Simulation summary

monoclinic HfO2 in P2_1/c, C–Sn defect pair (C_O–Sn_Hf), charge +2, on the O site with 3 Hf at 2.04 to 2.14 Å, atom: C with 3 O at 1.40 to 1.45 Å, 1 Sn at 2.09 Å and 1 Hf at 2.72 Å, part of the defect
functional: HSE06 ΔSCF on r²SCAN geometries
remark: such values missed their lab check
ΔEB(C 1s) relative to C_i (q = +4): -3.73 eV

non-crystalline Si3N4 functionalized with NH2 at 4.3 groups/nm² and NH at 4.3 groups/nm², C atom (in a molecule with no bond to the surface; bonded to 3 H and Si; one of 6 alike) of intact adsorbed SiMe3(NHSiMe3), surface coverage 0.86 nm⁻²
functional: PBEsol ΔSCF on r²SCAN+rVV10 geometries
remark: not checked against measurements; one small patch, and a learned potential made the glass; the surface is metastable, as it has a lower form
core-level C 1s binding-energy shift (relative to C bonded to 3 H and Si in gaseous SiMe3(NHSiMe3)): -1.36 eV

pristine C54 TiSi2(001), C atom (in C5H5; bonded to H and 2 C, and to Ti of the surface; one of 5 alike) of reacted HfCp(NMe2)3 (split into C6H18HfN3 (on Si and Ti) and C5H5 (on Ti)), surface coverage 0.64 nm⁻²
functional: PBEsol ΔSCF on r²SCAN+rVV10 geometries
remark: not checked against measurements; the thin slab distorts; the surface is metastable, as it has a lower form; other products may be lower
core-level C 1s binding-energy shift (relative to C bonded to H, 2 C and Hf in gaseous HfCp(NMe2)3, after adding the adsorbate-free surface's work function): -1.62 eV

low-cristobalite SiO2 (101) facet terminated by single silanols at 4.9/nm², C atom (in a molecule with no bond to the surface; bonded to 2 C and 2 Co) of intact adsorbed dicobalt hexacarbonyl tert-butylacetylene, surface coverage 0.61 nm⁻²
functional: r²SCAN ΔSCF on r²SCAN+rVV10 geometries
remark: not checked against measurements
core-level C 1s binding-energy shift (relative to C bonded to 2 C and 2 Co in gaseous CCTBA): -0.39 eV
initial-state part of the C 1s shift (relative to C bonded to 2 C and 2 Co in gaseous CCTBA): 0.14 eV
final-state (screening) part of the C 1s shift (relative to C bonded to 2 C and 2 Co in gaseous CCTBA): -0.53 eV

bare GaN(10-10), C atom (in CH3; bonded to 3 H, and to Ga of the surface) of reacted AlMe2Cl (split into CH3AlCl (on Ga and N) and CH3 (on Ga)), coverage 1.01 per nm²
functional: PBEsol ΔSCF on r²SCAN+rVV10 geometries
remark: not checked against measurements; other products may be lower
C 1s XPS chemical shift vs. gas-phase Al(CH3)2Cl (its C bonded to 3 H and Al): -1.79 eV

Ru(0001)-(2×2) with 0.25 ML of O in hcp sites, C atom (in C7H9; bonded to H and 2 C, and to Ru of the surface; C-C 1.46 Å, C-surface Ru 2.15 Å) of the adsorbed product of the step Ru(EtCp)2 → Ru(EtCp)* + EtCp*, surface coverage 0.99 nm⁻²
functional: PBEsol ΔSCF on r²SCAN+rVV10 geometries
remark: not checked against measurements; the product may have lower forms
core-level C 1s binding-energy shift (relative to C bonded to H, 2 C and Ru in gaseous Ru(EtCp)2, the lower in binding energy of 2 such, after adding the adsorbate-free surface's work function): -0.79 eV

hydroxylated (-111) surface of monoclinic ZrO2 with 4.5 bridging OH groups per nm², C atom (in C7H11NZr; bonded to H, 2 C and Zr; one of 5 alike) of the adsorbed product of the step O-H* + O-Zr(C5H5)(NMe2)2* → (O)2Zr(C5H5)(NMe2)* + HNMe2 (earlier: ZrCp(NMe2)3 binds at O-H and loses NMe2 as HNMe2), surface coverage 0.75 nm⁻²
functional: r²SCAN ΔSCF on r²SCAN+rVV10 geometries
remark: not checked against measurements; the product may have lower forms
C 1s ΔBE relative to C bonded to H, 2 C and Zr in gaseous CpZr(NMe2)3: -0.82 eV
initial-state part of the C 1s shift (relative to C bonded to H, 2 C and Zr in gaseous ZrCp(NMe2)3): 0.05 eV
final-state (screening) part of the C 1s shift (relative to C bonded to H, 2 C and Zr in gaseous ZrCp(NMe2)3): -0.87 eV

clean MgO(100), C atom (bonded to N and 3 C; one of 2 alike) of intact adsorbed SiH2(NHtBu)2, surface coverage 0.71 nm⁻²
functional: PBEsol ΔSCF on r²SCAN+rVV10 geometries
remark: not checked against measurements
core-level C 1s binding-energy shift (relative to C bonded to N and 3 C in gaseous SiH2(NHtBu)2): -0.85 eV

bare Ge(100) p(2×2) surface with tilted dimers, C atom (bonded to 3 H and Al, and to Ge of the surface) of intact adsorbed AlMe3, surface coverage 0.78 nm⁻²
functional: PBEsol ΔSCF on r²SCAN+rVV10 geometries
remark: not checked against measurements; at best metastable, as a reacted form is lower
shift in C 1s binding energy from that of C bonded to 3 H and Al in gaseous trimethylaluminum (TMA): -0.26 eV

clean AlN(10-10), C atom (bonded to O and Co) of intact adsorbed CoCp(CO)2, surface coverage 1.08 nm⁻²
functional: r²SCAN ΔSCF on r²SCAN+rVV10 geometries
remark: not checked against measurements; less sure, as electrons probably drifted into a level that the hole pulls down
core-level C 1s binding-energy shift (relative to C bonded to O and Co in gaseous CoCp(CO)2): -0.87 eV
final-state (screening) part of the C 1s shift (relative to C bonded to O and Co in gaseous CoCp(CO)2): -1.88 eV

Al2O3 (amorphous, bare surface), C atom (bonded to 2 H, C and Zn) of intact adsorbed ZnEt2, surface coverage 0.90 nm⁻²
functional: PBEsol ΔSCF on r²SCAN+rVV10 geometries
remark: not checked against measurements; one small patch, and a learned potential made the glass; at best metastable, as a reacted form is lower; a bond of the surface opens
C 1s core-level shift vs. C bonded to 2 H, C and Zn in gas-phase ZnEt2: -0.52 eV

adsorbate-free Ta(110), C atom (bonded to 2 O and C, and to Ta of the surface) of intact adsorbed acetic acid, surface coverage 0.81 nm⁻²
functional: PBEsol ΔSCF on r²SCAN+rVV10 geometries
remark: not checked against measurements; at best metastable, as a reacted form is lower
C 1s CLS (reference: C bonded to 2 O and C in AcOH gas, adsorbate-free surface WF added): -3.08 eV

adsorbate-free Cu(111), C atom (in C4H10AlO; bonded to 3 H and C; one of 2 alike) of the adsorbed product of the step AlMe2(OiPr) → AlMe(OiPr)* + Me*, surface coverage 1.14 nm⁻²
functional: r²SCAN ΔSCF on r²SCAN+rVV10 geometries
remark: not checked against measurements; the product may have lower forms
core-level C 1s binding-energy shift (relative to C bonded to 3 H and C in gaseous AlMe2(OiPr), after adding the adsorbate-free surface's work function): -0.78 eV
initial-state part of the C 1s shift (relative to C bonded to 3 H and C in gaseous AlMe2(OiPr), after adding the adsorbate-free surface's work function): 1.11 eV
final-state (screening) part of the C 1s shift (relative to C bonded to 3 H and C in gaseous AlMe2(OiPr), after adding the adsorbate-free surface's work function): -1.89 eV

adsorbate-free Pd(111), C atom (bonded to H and 2 C, and to 2 Pd of the surface) of intact adsorbed Ru(EtCp)2, surface coverage 0.95 nm⁻²
functional: RPBE ΔSCF on r²SCAN+rVV10 geometries
remark: not checked against measurements; partly dissociated, with a bond stretched by over 18%
C 1s core-level shift (CLS), vacuum-aligned by adding the adsorbate-free surface's work function, referenced to C bonded to H, 2 C and Ru in an isolated Ru(EtCp)2 molecule (heavy-neighbour distances 1.43, 1.43 and 2.18 Å): -0.50 eV

Pt(111) slab with a p(2×2) array of O adatoms in threefold fcc positions (¼ monolayer), C atom (in C9H9O3Ru; bonded to 3 C and Ru; one of 2 alike) of the adsorbed product of the step Ru(dmbd)(CO)3 → C9H9O3Ru* + H* (Ru(dmbd)(CO)3 dissociates at a C-H bond of one of the diene's methyls; dmbd = 2,3-dimethylbutadiene), surface coverage 0.94 nm⁻²
functional: r²SCAN ΔSCF on r²SCAN+rVV10 geometries
remark: not checked against measurements; the program warned about the relaxation's electronic state; the product may have lower forms
core-level C 1s binding-energy shift (relative to C bonded to 3 C and Ru in gaseous Ru(dmbd)(CO)3, after adding the adsorbate-free surface's work function): -1.10 eV
initial-state part of the C 1s shift (relative to C bonded to 3 C and Ru in gaseous Ru(dmbd)(CO)3, after adding the adsorbate-free surface's work function): 1.29 eV
final-state (screening) part of the C 1s shift (relative to C bonded to 3 C and Ru in gaseous Ru(dmbd)(CO)3, after adding the adsorbate-free surface's work function): -2.39 eV

unpassivated diamond (100) 2×1 with symmetric dimers, C atom (bonded to 2 O and C, and to C of the surface) of intact adsorbed acetic acid, surface coverage 0.99 nm⁻²
functional: PBEsol ΔSCF on r²SCAN+rVV10 geometries
remark: not checked against measurements; a lower magnetic state wasn't used; at best metastable, as a reacted form is lower
C 1s XPS chemical shift referenced to the C atom bonded to C and 2 O in the free AcOH molecule: -2.14 eV

adsorbate-free W(110), C atom (bonded to 3 H and Al) of intact adsorbed AlMe2Cl, surface coverage 0.88 nm⁻²
functional: PBEsol ΔSCF on r²SCAN+rVV10 geometries
remark: not checked against measurements; at best metastable, as a reacted form is lower
ΔBE(C 1s) vs. C bonded to 3 H and Al in AlMe2Cl(g) (adsorbate-free surface work function added): -1.86 eV

Si(100)-(2×1), with one H on each dimer atom, C atom (in C6H14O3V; bonded to H, O and 2 C; one of 2 alike) of the adsorbed product of the step Si-H* + VO(OiPr)3 → Si-VO(OiPr)2* + iPrOH, coverage 0.85 per nm²
functional: r²SCAN ΔSCF on r²SCAN+rVV10 geometries
remark: not checked against measurements; the product may have lower forms
core-level C 1s binding-energy shift (relative to C bonded to H, O and 2 C in gaseous VO(OiPr)3): -0.72 eV
initial-state part of the C 1s shift (relative to C bonded to H, O and 2 C in gaseous VO(OiPr)3): 0.57 eV
final-state (screening) part of the C 1s shift (relative to C bonded to H, O and 2 C in gaseous VO(OiPr)3): -1.29 eV

hydroxylated hexagonal La2O3(0001), with 10.0 OH per nm², C atom (bonded to 3 H and O) of intact adsorbed MeOH, coverage 0.83 per nm²
functional: PBEsol ΔSCF on r²SCAN+rVV10 geometries
remark: not checked against measurements; one of several forms of this termination; the surface is metastable, as it has a lower form; a bond of the surface opens; a little less sure, as it converged slowly
binding-energy shift of the C 1s XPS peak relative to C attached to 3 H and one O in gaseous methyl alcohol: -2.12 eV

pristine wurtzite ZnO(10-10), C atom (in C4H12NSi; bonded to 3 H and C; one of 2 alike) of the adsorbed product of the step SiH2(NEt2)2 → SiH2(NEt2)* + NEt2*, surface coverage 0.75 nm⁻²
functional: HSE06 ΔSCF on r²SCAN+rVV10 geometries
remark: not checked against measurements; the product may have lower forms
C 1s BE shift relative to C bonded to 3 H and C in isolated gas-phase BDEAS: 0.19 eV

nitrided SiO2 on the polar faces of 4H-SiC, C atom (bonded to 1 O at 1.43 Å and 3 Si at 1.90 to 1.95 Å; 3.0 Å from the defect's centre; 0.8 Å into the 4H-SiC from the interface at the C face (000-1) of 4H-SiC) at interstitial H (charge +1; at the interface at the C face (000-1) of 4H-SiC) in a stack
functional: HSE06 ΔSCF
remark: atoms' shifts narrowly missed their lab check; one small model of the interface
C 1s binding energy shift with respect to the same atom without the defect: 0.54 eV

ZB AsGa, C–Se defect pair (C_As–Se_As), charge 0, atom: C with 4 Ga at 2.02 to 2.06 Å, part of the defect
functional: PBEsol ΔSCF on r²SCAN geometries
remark: such values missed their lab check; one k-point can split like atoms by about 0.3 eV
C 1s XPS chemical shift vs. C on the As site (q = -1): 0.27 eV

clean β-Ga2O3(010) slab, C atom (in CH3; bonded to 3 H, and to Ga of the surface) of reacted AlMe2(OiPr) (split into C4H10AlO (on Ga and O) and CH3 (on Ga)), surface coverage 0.73 nm⁻²
functional: r²SCAN ΔSCF on r²SCAN+rVV10 geometries
remark: not checked against measurements; the surface is metastable, as it has a lower form; other products may be lower
ΔEB(C 1s) relative to gaseous Me2AlOiPr (reference C bound to 3 H and Al): -0.05 eV
initial-state part of the C 1s shift (relative to C bonded to 3 H and Al in gaseous AlMe2(OiPr)): 1.34 eV
screening contribution to the C 1s CLS vs. C bonded to 3 H and Al in gas-phase dimethylaluminum isopropoxide: -1.39 eV

clean Cu2O(111), C atom (in C11H19O2; bonded to H and 2 C) of reacted 2,2,6,6-tetramethyl-3,5-heptanedione (enol) (split into C11H19O2 (on Cu) and H (on O)), surface coverage 0.81 nm⁻²
functional: r²SCAN ΔSCF on r²SCAN+rVV10 geometries
remark: not checked against measurements; another termination may be more stable; the surface is metastable, as it has a lower form; includes a rearrangement of the slab; other products may be lower; less sure, as electrons probably drifted into a level that the hole pulls down
core-level C 1s binding-energy shift (relative to C bonded to H and 2 C in gaseous Hthd): -0.51 eV
final-state (screening) part of the C 1s shift (relative to C bonded to H and 2 C in gaseous Hthd): -1.52 eV

(100)-oriented Si0.5Ge0.5 in the 2×1 dimer reconstruction with one chemisorbed Cl at every dimer atom, C atom (in C8H24HfN4; bonded to 3 H and N; C-N 1.48 Å; one of 2 alike) of reacted Hf(NMe2)4 (turned into C8H24ClHfN4 (with Cl from the slab, on Si)), surface coverage 0.82 nm⁻²
functional: r²SCAN ΔSCF on r²SCAN+rVV10 geometries
remark: not checked against measurements; one random arrangement of the alloy; other products may be lower
core-level C 1s binding-energy shift relative to C bonded to 3 H and N in gaseous Hf(NMe2)4, a mean over 8 such atoms: -0.34 eV
ΔEIS(C 1s) relative to C bonded to 3 H and N in gaseous Hf(NMe2)4, averaged over 8 such atoms: 1.47 eV
final-state (screening) contribution to the C 1s core-level shift relative to C bonded to 3 H and N in gaseous Hf(NMe2)4, a mean over 8 such atoms: -1.81 eV

bare anatase TiO2(101), C atom (bonded to H, N and C; one of 2 alike) of intact adsorbed pyridine, coverage 0.86 per nm²
functional: r²SCAN ΔSCF on r²SCAN+rVV10 geometries
remark: not checked against measurements
ΔEB(C 1s) vs. C bonded to H, N and C in gas-phase pyridine: 0.02 eV
initial-state part of the C 1s shift (relative to C bonded to H, N and C in gaseous pyridine): 1.32 eV
final-state (screening) part of the C 1s shift (relative to C bonded to H, N and C in gaseous pyridine): -1.30 eV

bare Mo(110), C atom (in CH3O; bonded to 3 H and O) of reacted Si(nPr)(OMe)3 (split into C5H13O2Si (on Mo) and CH3O (on Mo)), coverage 0.65 per nm²
functional: r²SCAN ΔSCF on r²SCAN+rVV10 geometries
remark: not checked against measurements; other products may be lower
core-level C 1s binding-energy shift (relative to C bonded to 3 H and O in gaseous Si(nPr)(OMe)3, a mean over 3 such atoms, after adding the adsorbate-free surface's work function): -1.35 eV
initial-state part of the C 1s shift (relative to C bonded to 3 H and O in gaseous Si(nPr)(OMe)3, a mean over 3 such atoms, after adding the adsorbate-free surface's work function): 1.24 eV
final-state (screening) part of the C 1s shift (relative to C bonded to 3 H and O in gaseous Si(nPr)(OMe)3, a mean over 3 such atoms, after adding the adsorbate-free surface's work function): -2.59 eV

clean TiN(100), C atom (in C2H6N; bonded to 3 H and N; one of 2 alike) of the adsorbed product of the step SiH(NMe2)3 → SiH(NMe2)2* + NMe2*, surface coverage 0.86 nm⁻²
functional: PBEsol ΔSCF on r²SCAN+rVV10 geometries
remark: not checked against measurements; the program warned about the relaxation's electronic state; the product may have lower forms; the hole is probably overscreened in this small cell
C 1s CLS (ref.: C bonded to 3 H and N in SiH(NMe2)3 gas, WF of adsorbate-free surface added): -2.33 eV

4H-SiC in P63mc, B on C's site next to B on C's site, 4H polytype, charge 0, on the C site with 4 Si at 1.89 Å, atom: C with 4 Si at 1.89 to 1.91 Å, 3.2 Å from the defect
functional: r²SCAN ΔSCF
remark: such values missed their lab check
ΔEB(C 1s) relative to the same site in the perfect lattice: 0.12 eV
C 1s core-level shift with respect to the site-averaged pristine bulk value: 0.15 eV
initial-state contribution to the C 1s core-level shift relative to the same site in the perfect crystal: 0.30 eV
final-state term of the C 1s CLS (referenced to the equivalent site in the defect-free bulk): -0.18 eV

gaseous butane, C atom (bonded to 3 H and C; one of 2 alike), isolated molecule
functional: all-electron r²SCAN ΔSCF on r²SCAN+rVV10 geometries
C 1s core-level shift with respect to C bound to 4 H atoms in gaseous CH4: -0.37 eV

clean RuAl(110), C atom (bonded to 3 H and N, and to Ru of the surface; one of 4 alike) of intact adsorbed Ta(NMe2)5, surface coverage 1.00 nm⁻²
functional: RPBE ΔSCF on r²SCAN+rVV10 geometries
remark: not checked against measurements; at best metastable, as a reacted form is lower
C 1s binding energy plus the adsorbate-free surface's work function, minus the 1s binding energy of C bonded to 3 H and N in gas-phase Ta(NMe2)5: -0.96 eV

OH-terminated bixbyite Y2O3(111) with a bridging OH density of 3.1 nm⁻², C atom (in C5HF6O2; bonded to H and 2 C) of reacted hexafluoroacetylacetone (enol) (split into C5HF6O2 (on Y) and H (on O)), surface coverage 0.52 nm⁻²
functional: PBEsol ΔSCF on r²SCAN+rVV10 geometries
remark: not checked against measurements; other products may be lower; less sure, as electrons probably drifted into a level that the hole pulls down
C 1s core-level shift relative to C bonded to H and 2 C in gas-phase Hhfac: -2.50 eV